Task: estimate the r2SCAN result for an O atom (bonded to 2 In and 2 Zn; 2.59 Å from the defect) at interstitial H (charge -1; as a hydroxyl; nearest metals Zn at 2.4 Å, Ga at 2.4 Å, In at 2.7 Å, Zn at 2.8 Å and Zn at 2.8 Å) in amorphous multicomponent oxide with In, Ga and Zn cations in a mole ratio of 1:3:2 (remark: such values missed their lab check; a learned potential made the glass; metals trap two of the electrons, and in HSE06 such forms are almost never as stable as charge +1).
Answer: C_Q (e²qQ/h) of ¹⁷O 1.68 MHz and η (EFG) 0.77

Task: estimate the LAK on r²SCAN geometries result for an O atom (bonded to 1 Ga and 3 Zn; to 1 Ga and 2 Zn without the defect; 3.77 Å from the defect) at an O vacancy (charge +2; the missing O was bonded to 2 Ga and 1 Zn; nearest metals Ga at 3.0 Å, Zn at 3.0 Å, Ga at 3.0 Å, Ga at 3.0 Å and Ga at 3.7 Å) in amorphous ternary oxide containing gallium and zinc in a mole ratio of 1 to 1 (remark: such values missed their lab check; a learned potential made the glass; includes a lasting rearrangement of the glass).
Answer: C_Q (e²qQ/h) of ¹⁷O -3.38 MHz

Task: estimate the LAK on r²SCAN geometries result for an O atom (bonded to 4 Zn; 3.14 Å from the defect) at an O vacancy (charge 0; the missing O was bonded to 2 In and 2 Zn; nearest metals Zn at 1.7 Å, In at 1.9 Å, In at 2.3 Å, Zn at 2.3 Å and Zn at 2.9 Å) in amorphous ternary oxide containing indium and zinc in a mole ratio of 1 to 5 (remark: such values missed their lab check; a learned potential made the glass; it may ionize in a larger cell).
Answer: C_Q (e²qQ/h) of ¹⁷O 3.91 MHz

Task: estimate the LAK on r²SCAN geometries result for an O atom (bonded to 2 In and 2 Ga; 3.18 Å from the defect) at an O vacancy (charge 0; the missing O was bonded to 2 In and 2 Ga; nearest metals In at 1.9 Å, Ga at 1.9 Å, Ga at 2.4 Å, In at 2.4 Å and In at 3.6 Å) in amorphous multicomponent oxide with In, Ga and Zn cations in a mole ratio of 2:3:1 (remark: such values missed their lab check; a learned potential made the glass; the sign means little, as η is near 1).
Answer: C_Q (e²qQ/h) of ¹⁷O 2.46 MHz